DFT results

GGA-PBEsol gives Ca4MgTe4S [Immm, no. 71] (remark: doubtful: the cell and its end members may not have kept one structure) an enthalpy of mixing ΔH_mix from the Immm end members Ca4MgS5 and Ca4MgTe5 of 32.82 meV per atom.
rVV10 predicts that SrInBF6 [P1, no. 1] has a lowest optical phonon frequency at Γ (imaginary shown as negative) of 34.21 1/cm.
HSE gives SrSnS2(110) surface [P2_1/m, no. 11] (slab thickness = 8.8 Å) a computed bandgap energy of 1.4 eV.
r²SCAN predicts that a neutral vacancy on the aluminum sublattice in YAlCO [R-3m, no. 166] (32 atoms per supercell) has a computed widest gap in the density of states around EF of 0.375 eV and a computed E_gap (HOMO-LUMO) of 0.000 eV.
HSE gives substitutional bismuth on the selenium site (site 1 of 3) in Cu3SbSe4 [Pmn2_1, no. 31] (1 of 16 replaced) a near-Fermi-level density of states (DOS, window half-width ≈ 0.4 eV) of 0.245 states/eV per atom.
r²SCAN gives P substituting for Si in Ba2Si [Pnma] (1 in 8) a lattice parameter a of 8.408 Å, a cell parameter along the b axis of 5.370 Å, a c-axis lattice parameter of 10.13 Å, a mean dopant-site bond length (CN = 9) of 3.563 Å and a volumetric strain based on volume per atom of -1.342 %.
r²SCAN+D3(BJ)-ATM+SOC predicts that SrLa5In4(110) surface [P4/mmm, no. 123] (slab thickness = 8.3 Å) has a near-Fermi-level density of states (DOS, window half-width ≈ 0.2 eV) of 1.221 states/eV per atom.
HSE12s predicts that AuAl [P-6m2, no. 187] has a near-Fermi-level density of states (DOS, window half-width ≈ 0.4 eV) of 0.243 states/eV per atom.
DFT-LDA predicts that S substituting for Se (site 1 of 3) in Sc8As3Se4 [C2/m] (12.5% S) has a near-Fermi-level density of states (DOS, window half-width ≈ 0.4 eV) of 0.493 states/eV per atom.
SevenNet-l3i5 (machine-learned potential) predicts that a neutral vacancy on the nitrogen sublattice in ZrWN [P4/nmm, no. 129] (supercell size: 24 atoms, reference: pure elements) has a defect formation enthalpy ΔHf of 1.4 eV.
GGA-PBEsol predicts that Ti6HfCN6 [R3m, no. 160] has a C33 of 515.2 GPa, a C44 of 219.9 GPa and a VRH Poisson's ratio of 0.221.
GGA-PBEsol predicts that substitutional arsenic on the antimony site in Cs2K2ZnSb2 [R-3m, no. 166] (1 of 8 replaced) has a ΔE_sub of 0.0 eV.
HISS predicts that TaMoO4 [Cmmm, no. 65] has a near-Fermi-level density of states (DOS, window half-width ≈ 0.2 eV) of 0.286 states/eV per atom.
GGA-PBEsol gives a neutral C vacancy (next to 6 Zr) in HfZrCTe [P-3m1] (32-atom cell, from the pure elements) a defect formation enthalpy ΔHf of 3.0 eV.
r²SCAN gives Zr2AsN [P4/mmm, no. 123] a near-Fermi-level density of states (DOS, window half-width ≈ 0.2 eV) of 0.426 states/eV per atom and a Fermi-surface average of vF of 7.589 10⁵ m/s.
r²SCAN gives Ga4B4P5TeSb2 [P1, no. 1] (two solute atoms near each other) a lattice parameter a of 7.509 Å, a cell parameter along the b axis of 8.381 Å, a c-axis lattice parameter of 9.722 Å and a shortest Te–Te distance of 3.573 Å.